Within an independent-particle absorption spectrum (r2SCAN+rVV10, shifted to HSE06's gap), CsTeSe3 in P2_1/c is found to have a calculated absorption onset relative to the band gap of 0.40 eV, a birefringence (λ = 589 nm) of 1.074 and a RI at 589 nm of 3.71.